| Crystal | Case | Functional | Remark | Shortest distance from Al to the nearest Al [Å] | Shortest distance from Al to the nearest O [Å] | Shortest distance from Al to the nearest Ru [Å] | Shortest distance from O to the nearest O [Å] | Shortest distance from O to the nearest Ru [Å] | Shortest distance from Ru to the nearest Ru [Å] |
|---|---|---|---|---|---|---|---|---|---|
| Ru48Al12O40 (amorphous) | generated by melt quenching | PBEsol | its elements have begun to separate, so it may depend on the cell's size; a learned potential made the glass | 2.56 | 1.70 | 2.83 | 2.31 | 1.81 | 2.30 |